First-principles data

HSE06+D3(BJ) run on SnZr2S2Se4 (P3m1), uniaxial strain ∥ [11-20]: -1.2% finished: calculated band gap = 0.65 eV
HSE06 run on GaZn2NaO4 (I-42m) finished: calculated band gap = 3.34 eV
HSE06 run on GaFe3N (Pm-3m) (remark: doubtful) finished: calculated band gap = 0.28 eV
HSE06 run on chalcopyrite cadmium silicon diphosphide, uniaxial strain ∥ [100]: +1% finished: calculated band gap = 1.98 eV [experimental value: unstrained CdSiP2 (chalcopyrite, I-42d): band gap 2.2 eV (0 K)]
LDA run on Ti2SbS (R3m) finished: calculated band gap = 0.00 eV
HSE06 run on PdPtY2P2 (P-6m2) finished: calculated band gap = 0.00 eV
evGW0@r²SCAN run on Al2Ga3BN6 (P3m1) finished: calculated band gap = 4.34 eV
HISS+SOC run on Pt3Al (Pm-3m), +0.8% biaxial strain in the (110) plane finished: calculated band gap = 0.00 eV
revPBE0+SOC run on Ag2CaBaAs2 (P-3m1) finished: calculated band gap = 1.04 eV
HSE06 run on Al3GaIn2N6 (P31m) finished: calculated band gap = 2.72 eV
QSGW run on zinc-blende ZnS (F-43m), +0.8% biaxial strain in the (110) plane finished: calculated band gap = 4.06 eV [experimental value: ZnS (sphalerite, F-43m): band gap 3.8 eV (p-type)]
LDA run on chalcopyrite silver aluminum ditelluride finished: calculated band gap = 0.94 eV [experimental value: band gap 2.2 eV (chalcopyrite)]